otherwise H-passivated (110) surface of Si, band of the bend of GeH bonded to three Si (2 modes per cell) at the reacting site before the step Cl* + H* → HCl(g) (at two bonded surface atoms (Si-Cl and Ge-H)), cell area 1.3 nm² by r2SCAN+rVV10 (remark: not checked against measurements; this method's intensities are noisy on Si and Ge, and weak ones by twofold or more) => infrared intensity (per cell, field normal to the surface) 1.3 km/mol
(101)-oriented alpha-cristobalite SiO2 with 4.9 Q3 Si-OH surface sites per nm², band of the C-C stretch of CH3 bonded to C (mixed with the rock of CH3 bonded to C; bend of CH bonded to two C and Ru; one mode per cell) at the reacting site after the step O-H* + Ru(EtCp)(dmpd) → O-Ru(EtCp)* + Hdmpd (dmpd = 2,4-dimethylpentadienyl), cell area 1.6 nm² by rev-vdW-DF2 (remark: not checked against measurements; the product may have lower forms) => infrared intensity (per cell, field normal to the surface) 0.2 km/mol